Computed values

At the DD-PBE0 on HSE06 geometries level, the Sn$_\text{In}$-C$_\text{O}$ complex in bixbyite In$_2$O$_3$ (#206) (charge 0, spin 1/2, on the In site with 6 O at a mean 2.18 Å, about C1 symmetry, nucleus: In with 5 O at 2.14 to 2.43 Å and 1 C at 2.18 Å, 2.18 Å from the atom with the most spin) (remark: the isotropic part lacks core polarization) shows an isotropic ¹¹⁵In hyperfine coupling a of -225 MHz and an axial ¹¹⁵In hyperfine coupling b (A∥ = a + 2b) of 4.40 MHz.